Simulation summary

According to LDA, the (010) surface of BaAg2SnS4 (I222) (10.7 Å film) (remark: doubtful: it includes the strain energy of another functional's geometry) has a surface formation energy of 0.39 J m⁻².
At the PBEsol level, the (001) B20 MnSi surface (6.7-Å-thick slab) shows a surface formation energy of 2.47 J m⁻².
In the lab, InP (F-43m) shows a surface energy of 0.86 J/m² (single crystal, (110) face, indentation bend fracture). According to PET-OMAD-S (machine-learned potential), the (10-10) surface of wurtzite InP (P63mc) (10.8 Å film) has a surface formation energy of 0.61 J m⁻².
At the LDA level, the (010) ordered BeCd0.5Zn0.5Te1.5Se0.5 surface (No. 8) (10.3-Å-thick slab) (remark: doubtful: it includes the strain energy of another functional's geometry) shows a surface formation energy of 0.46 J m⁻².
At the PBEsol level, the (001) SrNiO2 surface (No. 63) (7.4-Å-thick slab) shows a surface formation energy of 1.03 J m⁻².
According to r2SCAN, the (010) TiNbGe4 surface (No. 38) (5.6-Å-thick slab) (remark: doubtful: it includes the strain energy of another functional's geometry) has a surface formation energy of 1.60 J m⁻².
At the PBEsol level, the (100) ordered Al0.2Sc0.8N surface (No. 87) (6.9-Å-thick slab) shows a surface formation energy of 1.72 J m⁻².
At the PET-OMat-S+D3(BJ) (machine-learned potential) level, the (001) trirutile-type MgTa2O6 surface (18.4-Å-thick slab) shows a surface formation energy of 2.32 J m⁻².